amorphous phase of InGaZnO₄ (270 K/ps quench), O atom (bonded to 1 In and 2 Ga; to 1 In, 2 Ga and 1 Zn without the defect; 2.82 Å from the defect) at an O vacancy holding two H (charge 0; as two H on metals; the missing O was bonded to 1 In, 1 Ga and 2 Zn; nearest metals Ga at 1.9 Å, Zn at 2.1 Å, Zn at 3.1 Å, In at 3.3 Å and In at 3.4 Å) by HSE06 on r²SCAN geometries (remark: such values missed their lab check; a learned potential made the glass; includes a lasting rearrangement of the glass) -> quadrupole coupling C_Q of ¹⁷O 4.56 MHz